Compound & Space group & Theory & net spin moment [μB per atom] \\
\hline
monoclinic TlTeO$_{2}$F & Cm & r2SCAN meta-GGA & 0.0 \\